When the reaction Ru(dmpd)2* → Ru(dmpd)* + dmpd* on Ru(0001) precovered with 1.3 dmpd per nm² (1.59 nm² cell, dmpd: 2,4-dimethylpentadienyl) is calculated with optB88-vdW//rev-vdW-DF2 (remark: the same calculation in rev-vdW-DF2 missed its lab check on clean surfaces' barriers; the clean surface's value is doubtful; the clean surface was searched harder than the layer; the saddle is mainly another motion than the bond's breaking; it binds differently on the clean surface), the transition-state destabilization relative to the clean surface, both energies referenced to the gas (positive = less stable) is 1.07 eV.
We ran HSE06 on r2SCAN+rVV10 geometries on a 2-QL In2S3 film (α-In2Se3 prototype) with AbBcA–BaCcB stacking and an octahedral–octahedral interface (at +2% biaxial strain, sites lettered from the bottom, anions in capitals) (remark: not checked against measurements) and found that its average electrostatic potential at the top-layer atoms relative to the bottom-layer atoms is -21.1 mV.
When hydrogen interstitial defect in amorphous In-Sn-Zn oxide of metal composition In:Sn:Zn = 1:1:1 (150-atom sample no. 3) is calculated with HISS (remark: a learned potential made the glass; the activation energy is too high, to judge by measurements on In-Ga-Zn oxides), the long-range migration barrier from the lowest-energy site, charge state +1 is 1.22 eV.
We ran r2SCAN-D4//ωB97X-D3(BJ) on the pre-reactive complex of the abstraction ScBr3 + CH3 → ScBr2 + CH3Br in the gas phase (doublet) (remark: not checked against measurements) and found that its enthalpy at 298 K with respect to the infinitely separated reactants is -55.4 kJ/mol.
We ran r2SCAN+rVV10 on the reaction O-GaEt2* + H → O-GaEt(CH2CH2)* + H2 (hydrogen abstraction by a radical; following O-H* + GaEt3 → O-GaEt2* + C2H6; the grafted Ga is bonded to one O and one OH of the surface) on low-cristobalite SiO2(101) carrying 4.9 single (Q³) SiOH groups per 100 Å² (1.63 nm² cell) (remark: not checked against measurements; no other adsorption site was searched) and found that its reactant adsorption energy (negative if bound) is -0.03 eV.
When an O atom (bonded to 3 Ga; 2.65 Å from the defect) at interstitial H (charge -1; as H on metal; nearest metals Ga at 1.5 Å, Ga at 2.5 Å, Ga at 3.0 Å, Ga at 3.1 Å and Ga at 3.3 Å) in indium gallium oxide (amorphous, 1 In per 2 Ga) is calculated with HSE06 on r2SCAN geometries (remark: such values missed their lab check; a learned potential made the glass; usually not the lowest form at this charge), the C_Q(¹⁷O) is 6.70 MHz.
We ran HSE06-D3(BJ)//r2SCAN+rVV10 with a ωB97M-V cluster correction on the etch step ClF(g) → Cl (on the site's own Si) + F (on the site's own Si), with the surface's Si-Si (the named bond) and Si-F parted, and Si-F formed (the first reaction of ClF near the Si-Si back bond of (*Si)3SiF) on Si(111) with a full layer of F, one on each top Si atom (1.15 nm² cell) (remark: not checked against measurements) and found that its adsorption energy before reaction (negative if bound) is -0.10 eV and its reaction energy ΔE_r from the isolated reactants to the product is -4.00 eV.
When carbon incorporated on the oxygen sublattice (CO) in O1 Zn1 (charge +3, 1 unpaired electron, C relaxed off the site, like an interstitial beside a vacancy, no free-carrier scattering, 1e20 defects/cm³) is calculated with HSE06 (partly with r2SCAN force constants) + T-matrix and Boltzmann transport (remark: the same calculation in r2SCAN missed its lab check on dopants that give free carriers; the defect's scattering is probably a little low; leaves out scattering by the defect's spin or reorientation; rough, as an atom is too loosely held to be harmonic), the κ_L (⊥ c, 300 K) is 13.1 W/m·K and the lattice thermal conductivity along the c axis at 300 K is 15.5 W/m·K.